Simulation summary

An antimony dopant on a nitrogen site in w-aluminum nitride (charge +2, spin 1, about Cs symmetry, nucleus: Al with 4 N at 1.87 to 2.04 Å, 1 Sb at 2.56 Å and 3 Al at 2.57 to 2.58 Å, 2.56 Å from the atom with the most spin) was studied in DD-PBE0 on HSE06 geometries (remark: the isotropic part lacks core polarization), where its a$_{iso}$(²⁷Al) equals -18.9 MHz and its axial part b of the aluminum-27 hyperfine interaction (A∥ = A$_{iso}$ + 2b) equals 2.81 MHz.